First-principles data

hybrid DFT (HSE06) run on near-interfacial V_O in an amorphous Al2O3/InGaZnO4 bilayer, both layers amorphous, mixed Al/Ga/In coordination (1/1/1), 0.7 Å inside a-InGaZnO4 from interface 2 (remark: one site in one model; one charge is only metastable; not converged with the cell's size; a lower structure may be missing; this method missed its lab check) finished: transition level above valence band of amorphous InGaZnO4 (+2/+1) = 4.18 eV, transition level below conduction band of amorphous InGaZnO4 (+2/+1) = -1.56 eV, transition level above valence band of amorphous Al2O3 (+2/+1) = 4.06 eV, transition level below conduction band of amorphous Al2O3 (+2/+1) = 1.38 eV
HISS run on extra O atom at an interstitial site near the amorphous SiO2/amorphous InGaZnO4 interface, amorphous InGaZnO4 side of interface no. 2, distance 6.2 Å, bonding environment (1 In, 1 O, 1 Zn) for q = +2 and (2 Ga, 1 In, 1 Zn) for q = -2 (remark: one site in one model; a metastable level in HSE06; includes a wider rearrangement of the stack; not converged with the cell's size; its depth differs with its charge; the same calculation in HSE06 missed its lab check) finished: transition level above valence band of amorphous InGaZnO4 (-1/-2) = 1.82 eV